Task: estimate the DFT-r2SCAN result for an O atom (bonded to 2 Ga and 1 Zn; 3.57 Å from the defect) at an O vacancy (charge +2; the missing O was bonded to 1 In and 2 Zn; nearest metals Zn at 1.9 Å, Zn at 2.3 Å, In at 2.4 Å, Zn at 3.3 Å and In at 3.3 Å) in amorphous InGaZnO4 (cooled at 270 K/ps) (remark: not checked against measurements; a learned potential made the glass; without the cell's charged background, about 0.2 eV higher per unit of positive charge; with the core hole its sign may differ).
Answer: initial-state O 1s binding-energy shift (relative to its element's mean in the defect-free film) 0.40 eV and initial-state O 1s binding-energy shift (relative to the same atom without the defect) -0.01 eV